Computed values

With HSE06, we obtain for the Cu3Al(11-20) surface (P3m1, No. 156) (4.0 Å film) a WF of 4.54 eV.